Simulation summary

At the rev-vdW-DF2//r2SCAN+rVV10 level, the reaction Mo(CO)6 → Mo(CO)5* + CO* at a full inhibitor layer of HCOOH (bound by HCOOH → CHO2* + ½ H2; 7.2 per nm²), less one molecule per cell, on bare Mo(110) (1.54 nm² cell) (remark: not checked against measurements; the inhibitors move aside, over an unknown barrier) shows a reaction energy with the products still adsorbed, referenced to the separated reactants of -1.00 eV.
At the HSE06-D3(BJ)//r2SCAN+rVV10 level, the reaction Zn* + 2 F* + Hacac(g) → Zn vacancy + ZnF(acac)(g) + HF(g) at a top Zn atom (originally bonded to 4 F and 1 O) on fluorinated wurtzite ZnO(10-10), with 11.9 F per nm² (1.34 nm² cell) (remark: r2SCAN+rVV10 missed its lab check on which materials etch; the surface is metastable, as it has a lower form) shows an overall reaction energy, normalized per atom removed of 2.04 eV.
According to r2SCAN-D4/SMD//B3LYP-D4, the reaction of GeF₃-H with F⁻ in water that breaks the Ge–H bond (3 additional explicit water molecules, 1 M etchant, associative mechanism) (remark: this method missed its lab check; the change with temperature is unreliable; ωB97M-V's barriers for Ge and SiGe are far above those from measured etch rates) has a base-10 logarithm of the per-bond Eyring rate in s⁻¹ at 80 °C and an etchant concentration of 1 mol L⁻¹ of 0.8.
At the HSE06-D3(BJ)//r2SCAN+rVV10 level, the reaction Sn* + NH3(g) → Sn(NH3)* at a top Sn atom (originally bonded to 6 F) on (001) surface of SnF₄ (surface unit cell of 1.65 nm²) (remark: not checked against measurements) shows a ΔE_uptake of the ligand of -1.28 eV.
At the PBEsol ΔSCF on r2SCAN+rVV10 geometries level, a surface Ni atom (bonded to 6 Al and 4 Ni, and to Si and I of the adsorbate; level with the adsorbate-free surface's top heavy atom; one of 2 alike) beside intact adsorbed SiH2I2 on pristine NiAl (110) facet (surface coverage 1.08 nm⁻²) (remark: its lab check passed, but had no case like this; partly dissociated, with a bond stretched by over 18%) shows a Ni 2p3/2 core-level binding energy relative to EF (calibrated against one experimental peak) of 853.04 eV and a Ni 2p3/2 chemical shift referenced to the substrate's own Ni 2p3/2 line of 0.17 eV.
According to RPBE-D3//r2SCAN+rVV10, H2O adsorbed on Si0.5Ge0.5(100)-(2×1), with one Cl on each dimer atom (coverage 0.82 per nm², intact) (remark: not checked against measurements; one random arrangement of the alloy) has an adsorption energy, defined as E(adsorbate/surface) − E(surface) − E(free adsorbate) of -0.34 eV.
At the binary-encounter-Bethe (BEB) theory on Hartree-Fock orbitals with an ωB97M-V threshold level, gaseous SnCl3(NH2) (name: amidotrichlorotin) (remark: not checked against measurements) shows a maximum total ionisation cross section by electron impact of 14.4 Å² and a peak position of the electron-impact ionization cross section of 72 eV.
At the HSE06 on r2SCAN geometries level, an O atom (bonded to 3 In; 3.07 Å from the defect) at an O vacancy holding one H (charge +1; as H on metal; the missing O was bonded to 3 In; nearest metals In at 2.1 Å, In at 2.2 Å, In at 2.3 Å, In at 3.5 Å and In at 3.8 Å) in amorphous In-Ga-Zn oxide (In:Ga:Zn = 10:1:1) (remark: such values missed their lab check; a learned potential made the glass) shows a ¹⁷O QCC (C_Q) of 6.60 MHz.
At the rev-vdW-DF2//r2SCAN+rVV10 level, HCl/a-Si₃N₄ (4.3 NH₂ nm⁻², 4.3 NH nm⁻²) (coverage 0.86 × 10¹⁴ cm⁻², molecular state) (remark: not checked against measurements; one small patch, and a learned potential made the glass; the surface is metastable, as it has a lower form; at best metastable, as a reacted form is lower in r2SCAN+rVV10) shows an adsorption energy, defined as E(adsorbate/surface) − E(surface) − E(free adsorbate) of -0.23 eV.
According to r²SCAN, Cu on Ta's site in TiTaN2 (I41/amd) (an ordered alloy) (remark: not checked against measurements) has a dissolution energy of Cu with elemental bulk Cu and Ta as reference states of 2.02 eV.
According to r2SCAN on HSE06 geometries, a N vacancy in wurtzite aluminium nitride (P6₃mc) (charge +2, spin 1/2, about C3v symmetry, nucleus: Al with 3 N at 1.83 to 1.84 Å, with the most spin, mean of 3 alike) (remark: the isotropic part lacks core polarization) has an isotropic component of the aluminum-27 hyperfine interaction of 56.1 MHz and a ²⁷Al anisotropic hyperfine constant b (A∥ = a + 2b) of 11.5 MHz.
At the RPBE on r2SCAN geometries level, the Al primary knock-on atom (PKA) in Al₂O₃ (aluminium oxide) (corundum structure, PKA coordinated by 6 O, 190-atom supercell at 0 K, recoil direction about 3° off one of its bonds, toward that neighbor, 3° from the direction to a bonded neighbor, 115° from the c axis, impact parameter 0.1 Å with the O atom 1.9 Å ahead, single trajectory, PKA energy 39.1 eV) (remark: not checked against measurements) shows an E_stored (relaxed defect configuration) of 10.92 eV.
At the r2SCAN+rVV10 level, a surface O atom (bonded to H, and to Cl of the adsorbate; donating an H bond to O; 1.2 Å above the adsorbate-free surface's top heavy atom) beside reacted Cl2 (split into Cl (on Zr) and ClHO (with OH from the slab, on Zr)) on hydroxylated monoclinic ZrO2(-111), with 4.5 bridging OH per nm² (coverage 0.75 per nm²) (remark: other products may be lower) shows an interatomic distance between bonded O and H atoms of 1.00 Å, an O–Cl(ads) bond length of 1.71 Å and a H···O distance as donor D in D–H···O of 1.71 Å.
According to DD-r2SCAN, interstitial Mo in monoclinic hafnium dioxide (P2₁/c) (total spin moment of 1 μB in the +3 charge state and 2 μB in the +2 charge state, with a metastable structure in the +3 charge state) (remark: such values missed their lab check) has a vertical transition energy for radiative electron capture, initial charge state +3 of 2.66 eV and a vertical optical transition energy for electron ionization at q = +2 of 4.63 eV.
At the scalar-relativistic LDA level, an isolated N⁰–Cd⁰ atom pair (pair energy minus the sum of the isolated-atom energies, lowest state found) (remark: not checked against measurements) shows an interatomic potential energy U(r) at r = 1 Å of 48.87 eV, an interatomic potential energy U(r) at r = 1.1 Å of 30.45 eV, an interatomic potential energy U(r) at r = 1.2 Å of 18.74 eV, an interatomic potential energy U(r) at r = 1.3 Å of 11.25 eV, an interatomic potential energy U(r) at r = 1.4 Å of 6.471 eV and an interatomic potential energy U(r) at r = 1.5 Å of 3.483 eV.
At the r2SCAN + T-matrix and Boltzmann transport level, a substitutional B impurity at the As site in zinc-blende aluminium arsenide (F4̄3m) (N_defect = 1e20 cm^-3, charge state -2, free-carrier scattering omitted) (remark: this method missed its lab check on dopants that give free carriers) shows an average defect scattering rate of 0.5 THz phonons from mass contrast alone of 0.011 ns⁻¹, an average defect scattering rate of 1 THz phonons from mass contrast alone of 0.18 ns⁻¹, an average defect scattering rate of 1.5 THz phonons from mass contrast alone of 0.92 ns⁻¹, an average defect scattering rate of 2 THz phonons from mass contrast alone of 3.1 ns⁻¹, an average defect scattering rate of 3 THz phonons from mass contrast alone of 20 ns⁻¹ and an average defect scattering rate of 4 THz phonons from mass contrast alone of 63 ns⁻¹.
At the r2SCAN+rVV10 level, Pca2₁ ZrO₂ with 6.25% Si on the cation sites ((001) film, biaxial strain ε = -2%, one quasi-random cation arrangement in a Zr₃₀Si₂O₆₄ cell) shows a volume per cation site of 32.97 Å^3, a mean polar displacement of the anions from their fluorite sites of 0.234 Å and an in-plane film stress, averaged over the two in-plane directions (tensile > 0) of -8.4 GPa.
According to binary-encounter-Bethe (BEB) theory on Hartree-Fock orbitals with an ωB97M-V threshold, gaseous GaO (name: gallium monoxide) (remark: not checked against measurements) has a total ionization cross section at an incident electron energy of 100 eV of 4.09 Å², a total ionization cross section at an incident electron energy of 200 eV of 3.53 Å², a total ionization cross section at an incident electron energy of 500 eV of 2.34 Å² and a total ionization cross section at an incident electron energy of 1000 eV of 1.53 Å².
At the HSE level, Hf₀.₅Zr₀.₅O₂ in the polar orthorhombic Pca2_1 structure with Al replacing 6.25% and Ge replacing 3.12% of the cations, charge-balanced by vacancies on 1.56% of the O sites (fully relaxed, single Zr₁₅Hf₁₄Al₂GeO₆₃ SQS) (remark: not checked against measurements; the polar phase is strongly distorted) shows an a of 5.264 Å, a cell parameter b of 5.004 Å and a unit-cell dimension along the c axis of 5.055 Å.
At the PBE0-D3(BJ) level, gaseous ZnMe(CH2Ph) shows an electric dipole moment of 1.00 D, an ε_HOMO of -6.15 eV, a calculated HOMO-LUMO energy gap of 5.70 eV, a ZPE of 402.3 kJ mol⁻¹, a S°_298 of 419 J/(mol K) and a harmonic IR peak position of the most intense band of 718 cm-1.
According to r²SCAN, a substitutional F impurity at the C site next to a C vacancy in 4H-carborundum (4H polytype, charge state +3, at the C site with 4 Si neighbors at 1.89 Å and the C site with 4 Si neighbors at 1.88–1.90 Å) (remark: the vacancy's electrons may be shared out unevenly) has a Bader charge on a single Si atom at 1.5 Å from the defect centre of 1.09 e, a Bader charge on a single Si atom at 2.1 Å from the defect centre of 2.81 e, an avg. Bader charge (2 Si sites, 2.4 Å from defect center) of 2.24 e, an avg. Bader charge (2 C sites, 2.6 Å from defect center) of -2.73 e, a Bader charge on a single C atom at 2.7 Å from the defect centre of -2.63 e and a Bader charge on a single C atom at 2.8 Å from the defect centre of -2.63 e.
According to scalar-relativistic r2SCAN, an isolated pair of neutral Be and Cu atoms (lowest electronic state found) has an E(HOMO) at a distance of 1.4 Å of -4.16 eV, an E(HOMO) at a distance of 1.5 Å of -4.22 eV, an E(HOMO) at a distance of 1.6 Å of -4.28 eV and an E(HOMO) at a distance of 1.8 Å of -4.40 eV.
At the a collision-limit estimate on ωB97M-V//PBE0-D3(BJ) level, the gas-phase reaction IrCp(cod) → IrCp + cod (cod: 1,5-cyclooctadiene) (remark: not checked against measurements) shows a log10 of an upper bound on the high-pressure rate constant in s⁻¹ at 200 °C of -32.9, a log10 of an upper bound on the high-pressure rate constant in s⁻¹ at 300 °C of -23.6 and a log10 of an upper bound on the high-pressure rate constant in s⁻¹ at 400 °C of -17.0.
At the r²SCAN level, an O atom (bonded to 2 Ga and 1 Zn; 2.01 Å from the defect) at interstitial H (charge +1; as a hydroxyl; nearest metals Zn at 2.5 Å, Zn at 2.7 Å, Zn at 2.8 Å, Ga at 2.8 Å and Ga at 3.1 Å) in a-GaZnO (Ga:Zn = 1:2) (remark: such values missed their lab check; a learned potential made the glass; includes a lasting rearrangement of the glass) shows a ¹⁷O QCC (C_Q) of 3.94 MHz and an EFG tensor asymmetry of 0.27.
According to r2SCAN+rVV10, a Si atom (in C2H6NSi; bonded to H, N and C, and to O of the surface) of the adsorbed product of the step O-SiH(NMe2)2* → O-SiH(NMeCH2)* + HNMe2 (earlier: SiH(NMe2)3 binds at O-H and loses NMe2 as HNMe2) on α-cristobalite SiO₂(101) slab with single (Q3) silanols at a coverage of 4.9 nm⁻² (surface coverage 0.61 nm⁻²) (remark: the product may have lower forms) has an interatomic distance between bonded Si and H atoms of 1.47 Å, an interatomic distance between bonded Si and N atoms of 1.72 Å, an interatomic distance between bonded Si and C atoms of 1.82 Å, a d(Si–O_surf) of 1.60 Å and a z − z(top heavy atom of the adsorbate-free surface) of 1.4 Å.
According to r2SCAN+rVV10, perovskite-type BaTiO₃ (epitaxial (111) film at 0% misfit strain, monoclinic Cm) (remark: not checked against measurements; functionals give different space groups) has an energy cost of straining the stress-free cell of 0.1 meV per formula unit and a mean of the two in-plane principal stresses (tension taken as positive) of -0.1 GPa.
According to HSE, a substitutional Mn impurity at the Ga site in monoclinic InGaZnO₄ (indium gallium zinc oxide) (P2/m) (Ga and Zn ordered in rows, charge +1, spin 3/2, about Cs symmetry, nucleus: Ga with 5 O at 1.86 to 2.17 Å, 3.36 Å from the atom with the most spin, mean of 2 alike) (remark: the isotropic part lacks core polarization) has a gallium-69 hyperfine parameter along the principal axis of weakest coupling of 20.3 MHz, a ⁶⁹Ga principal hyperfine coupling constant (second largest in magnitude) of 20.7 MHz and a ⁶⁹Ga A-tensor eigenvalue of largest magnitude of 24.5 MHz.
At the r2SCAN+rVV10 level, the band of the As-H stretch of AsH2 bonded to Si (one mode per cell) at the reacting site after the step AsH3(g) → AsH2* + H* (at two bonded surface atoms (bare Si and bare Si)) on otherwise H-passivated (110) surface of Si (1.3 nm² supercell) (remark: the product may have lower forms) shows a mean bond length ⟨r⟩ of the stretching bonds of 1.515 Å and a Cartesian IFC between the bonded atoms in the bond direction of 17.1 eV/Å².
At the LAK on r2SCAN geometries level, an O atom (bonded to 3 In and 1 Zn at 2.08 to 2.26 Å) in a-InZnO (In:Zn = 5:1) (no defects, quench #2) (remark: such values missed their lab check; a learned potential made the glass; the sign means little, as η is near 1) shows a ¹⁷O QCC (C_Q) of 1.98 MHz.
According to r²SCAN, monoclinic (P21/c) ZrO₂ where Gd and Ga occupy 3.12% and 3.12% of the cation sites and compensating vacancies occupy 1.56% of the O sites (fully relaxed, single Zr₃₀GdGaO₆₃ SQS) (remark: not checked against measurements) has an energy relative to the polar o-phase (Pca2_1) of -42.2 meV per formula unit.
According to B3LYP-D4/C-PCM with no outer waters, aqueous [La(C4H4O6)(H2O)7]⁺ (capped square antiprismatic, singlet, ligand bound by 2 carboxyl O, protonated at alcohol O ×2; ligand, in any protonation state: L-tartrate) has a highest harmonic vibrational frequency of 3841 cm-1.
According to r2SCAN+rVV10//rev-vdW-DF2, CH₂OH(ads) → HCHO(ads) + H(ads) on Si-terminated C54-phase TiSi₂(111) (remark: not checked against measurements) has a surface reaction energy ΔE, each adsorbate in its own cell of -0.64 eV.